DFT results

With PBEsol, with HSE06's band energies, we obtain for HgBeTe2 [I-42d, tetragonal] (carriers: electrons) a best-axis electron mobility from a full-matrix-element calculation of 220 cm²/(V s), a basal-plane electron mobility (tetragonal, trigonal or hexagonal crystal) of 220 cm²/(V s), a μ(m*_DOS/m0)^(3/2) for electrons of 45 cm²/(V s), an electron momentum scattering time of 32 fs, an abs(S) at ne = 10¹⁸ cm⁻³ (same model) of 390 μV K⁻¹ and a conduction-band density-of-states mass from the HSE06 band structure of 0.40 m₀.
With PBEsol, with HSE06's band energies, we obtain for Cd3AsI3 [Pm, monoclinic] (carriers: electrons) a best-axis electron mobility from a full-matrix-element calculation of 310 cm²/(V s), a μ(m*_DOS/m0)^(3/2) for electrons of 20 cm²/(V s), an electron momentum scattering time of 29 fs, an abs(S) at ne = 10¹⁸ cm⁻³ (same model) of 270 μV K⁻¹, an acoustic-mode share of the resistance to electron transport, to the nearest 5 percent of 0.00 % and a conduction-band density-of-states mass from the HSE06 band structure of 0.18 m₀.